compound	space group	functional	result	experiment
ReFePb2O6	Imma	r2SCAN+U	density ρ 9.02 g/cm^3; decomposition energy ΔEd (compound minus competing phases) 63 meV per atom; DOS at the Fermi level 0.12 per eV per atom	-
MoYBa2O6	C2/m	r2SCAN+U	density ρ 6.19 g/cm^3; decomposition energy ΔEd (compound minus competing phases) -33 meV per atom	-
BePt	P213	r²SCAN	magnetization M 0.0 μB per atom	-
PdMnRb2F6	P4/mmm	r2SCAN+U	formation energy from the elements -2.6 eV/atom	-
Ni3Si	P63/mmc	r²SCAN	formation energy from the elements -0.4 eV/atom	Ni3Si (L12, Pm-3m): formation enthalpy = -148.5 kJ/mol
PdSe2	C2/c	r2SCAN+rVV10	density ρ 7.16 g/cm^3; decomposition energy ΔEd (compound minus competing phases) -47 meV per atom; cohesive energy per atom 3.61 eV/atom	PdSe2 (distorted pyrite-type orthorhombic, Pbca): density = 6.77 g/cm³
CsSrCl3	Pnma	HSE	calculated direct band gap 6.63 eV	-
NaRu(PO4)2	C2/m	r²SCAN	magnetization M 0.0 μB per atom	-
Rh2MgGd	Fm-3m	GGA-PBE	calculated bandgap 0.0 eV	-
RbLaS2	R-3m	an optimally tuned hybrid (PBE-based)	tuned percentage of short-range HF exchange 32.2 %; spread of the WF selected for tuning 2.50 Å²	-
P2SeS2	P43212	r²SCAN	formation energy from the elements -0.1 eV/atom	-
PtLa2P2	P63/mmc	HSE	calculated bandgap 0.0 eV	-